| Crystal | Space group | Method | Remark | Result |
|---|---|---|---|---|
| MgBaS₂ | Cmcm | G0W0 with the Bethe-Salpeter equation (from r2SCAN) | estimated for the indirect exciton, with the direct one at 3.94 eV | calculated optical band gap (G0W0-BSE) 3.79 eV |
| Mn₅Cu₄F₁₈ | C2 | r2SCAN | - | maximum local magnetic moment 4.11 Bohr magnetons; μ0M 0.18 T; lowest energy among non-FM spin configurations, referenced to FM -60 meV per magnetic atom |